PBEsol on HSE06 geometries predicts that a Si dangling bond (backed by three C) with N in place of the Si (charge +1; spin moment 1 μB; 1.2 Å into the 4H-SiC from the interface at the Si face (0001) of 4H-SiC; nearest its centre are N at 0.0 Å, C at 1.5 Å and C at 1.5 Å) in a stack of SiO2/4H-SiC (polar faces) (remark: atoms' shifts narrowly missed their lab check; one small model of the interface) has a defect-induced initial-state O 1s core-level shift for one atom 3.3 Å from the defect center of 0.39 eV.
PBEsol on HSE06 geometries predicts that an O vacancy (charge +2; 1.3 Å into the amorphous SiO2 from the interface at the N face (000-1) of GaN; nearest its centre are O at 1.8 Å, Si at 2.1 Å and O at 2.2 Å) in a stack of SiO2 on polar GaN surfaces (remark: atoms' shifts narrowly missed their lab check; one small model of the interface; includes a wider rearrangement of the stack) has a defect-induced initial-state O 1s core-level shift for one atom 1.8 Å from the defect center of 1.38 eV, a defect-induced initial-state Si 2p core-level shift for one atom 2.1 Å from the defect center of 1.34 eV, a defect-induced initial-state O 1s core-level shift for one atom 2.2 Å from the defect center of 1.15 eV, a defect-induced initial-state O 1s core-level shift for one atom 2.3 Å from the defect center of 2.01 eV, a defect-induced initial-state Si 2p core-level shift for one atom 2.4 Å from the defect center of 1.82 eV and a defect-induced initial-state O 1s core-level shift for one atom 2.6 Å from the defect center of 0.98 eV.
PBEsol on HSE06 geometries predicts that Mg on Ga's site with added H (charge 0; 3.3 Å into the amorphous InGaZnO4 from the interface; nearest its centre are O at 1.1 Å, O at 2.0 Å and Ga at 2.0 Å) in a stack of SiO2 on InGaZnO4 (both amorphous, model 2) (remark: atoms' shifts narrowly missed their lab check; one small model of the interface) has a defect-induced initial-state O 1s core-level shift for one atom 1.1 Å from the defect center of 1.35 eV, a defect-induced initial-state O 1s core-level shift for one atom 2.0 Å from the defect center of -0.28 eV, a defect-induced initial-state Ga 2p core-level shift for one atom 2.0 Å from the defect center of 0.37 eV, a defect-induced initial-state In 3d core-level shift for one atom 2.2 Å from the defect center of 0.16 eV, an initial-state O 1s core-level shift (CLS) in binding energy due to the defect for a single atom at 2.4 Å from its centre (lower in value of 2 inequivalent sites there) of -0.59 eV and a defect-induced O 1s core-level binding energy shift (initial-state approximation, single atom at 2.4 Å from the defect centre, higher-valued of 2 groups there) of 0.18 eV.
PBEsol on HSE06 geometries predicts that an O vacancy (charge -2; 2.5 Å into the monoclinic HfO2 from the interface; nearest its centre are Hf at 1.8 Å, Hf at 2.0 Å and Hf at 2.2 Å) in a stack of interface model of monoclinic HfO2(001) on a-SiO2 (remark: atoms' shifts narrowly missed their lab check; one small model of the interface) has an initial-state O 1s core-level shift (CLS) in binding energy due to the defect for a single atom at 3.7 Å from its centre (lower in value of 2 inequivalent sites there) of -0.74 eV, a defect-induced O 1s core-level binding energy shift (initial-state approximation, single atom at 3.7 Å from the defect centre, higher-valued of 2 groups there) of -0.46 eV and a defect-induced initial-state Hf 4f core-level shift for one atom 3.7 Å from the defect center of -1.05 eV.
PBEsol on HSE06 geometries gives P on Si's site with added H (charge 0; 1.9 Å into the Si0.75Ge0.25 from the Si0.75Ge0.25/SiO2 interface at the channel's upper face; nearest its centre are P at 1.3 Å, H at 1.3 Å and Si at 1.5 Å) in a stack of HfO2/SiO2 on Si0.75Ge0.25(001) pseudomorphically strained to Si (remark: atoms' shifts narrowly missed their lab check; one small model of the interface; the alloy is an ordered stand-in) a defect-induced initial-state O 1s core-level shift for one atom 4.1 Å from the defect center of -0.08 eV, a defect-induced initial-state O 1s core-level shift for one atom 4.2 Å from the defect center of 0.05 eV, a defect-induced initial-state Si 2p core-level shift for one atom 4.7 Å from the defect center of -0.03 eV and a defect-induced initial-state Si 2p core-level shift for one atom 4.8 Å from the defect center of -0.03 eV.
PBEsol on HSE06 geometries predicts that interstitial H (charge +1; 4.0 Å into the amorphous InGaZnO4 from the interface; nearest its centre are H at 0.0 Å, O at 1.0 Å and O at 1.5 Å) in a stack of a-HfO2/a-InGaZnO4 stack (remark: atoms' shifts narrowly missed their lab check; one small model of the interface) has a defect-induced initial-state O 1s core-level shift for one atom 1.0 Å from the defect center of 1.28 eV, a defect-induced initial-state O 1s core-level shift for one atom 1.5 Å from the defect center of 0.53 eV, a defect-induced initial-state Ga 2p core-level shift for one atom 2.4 Å from the defect center of 0.36 eV, a defect-induced Ga 2p core-level binding energy shift (initial-state approximation, mean of 2 atoms at 2.5 Å from the defect centre) of 0.28 eV, a defect-induced initial-state O 1s core-level shift for one atom 2.5 Å from the defect center of 0.16 eV and a defect-induced initial-state In 3d core-level shift for one atom 2.6 Å from the defect center of 0.33 eV.
PBEsol on HSE06 geometries predicts that a Si dangling bond (backed by three O) with P in place of the Si (charge 0; 4.3 Å into the amorphous SiO2 from the interface; nearest its centre are P at 0.0 Å, O at 1.6 Å and O at 1.6 Å) in a stack of SiO2/Si(110) (remark: atoms' shifts narrowly missed their lab check; one small model of the interface) has an initial-state O 1s core-level shift (CLS) in binding energy due to the defect for a single atom at 3.7 Å from its centre (lower in value of 2 inequivalent sites there) of -0.04 eV, a defect-induced O 1s core-level binding energy shift (initial-state approximation, single atom at 3.7 Å from the defect centre, higher-valued of 2 groups there) of 0.02 eV, an initial-state O 1s core-level shift (CLS) in binding energy due to the defect for a single atom at 3.8 Å from its centre (lower in value of 2 inequivalent sites there) of 0.00 eV, a defect-induced O 1s core-level binding energy shift (initial-state approximation, single atom at 3.8 Å from the defect centre, higher-valued of 2 groups there) of 0.09 eV, a defect-induced initial-state O 1s core-level shift for one atom 4.0 Å from the defect center of 0.01 eV and a defect-induced O 1s core-level binding energy shift (initial-state approximation, mean of 3 atoms at 4.1 Å from the defect centre) of -0.01 eV.
PBEsol on HSE06 geometries predicts that interstitial H (charge +1; 0.7 Å into the amorphous HfO2 from the interface; nearest its centre are H at 0.0 Å, O at 1.0 Å and O at 2.3 Å) in a stack of a-HfO2/a-In3GaZn2O8 stack (remark: atoms' shifts narrowly missed their lab check; one small model of the interface) has a defect-induced initial-state O 1s core-level shift for one atom 1.0 Å from the defect center of 1.38 eV, a defect-induced initial-state O 1s core-level shift for one atom 2.3 Å from the defect center of 0.32 eV, a defect-induced initial-state O 1s core-level shift for one atom 2.5 Å from the defect center of 0.17 eV, a defect-induced Hf 4f core-level binding energy shift (initial-state approximation, mean of 2 atoms at 2.6 Å from the defect centre) of 0.31 eV, a defect-induced O 1s core-level binding energy shift (initial-state approximation, mean of 3 atoms at 2.7 Å from the defect centre) of 0.12 eV and a defect-induced initial-state Hf 4f core-level shift for one atom 2.8 Å from the defect center of 0.20 eV.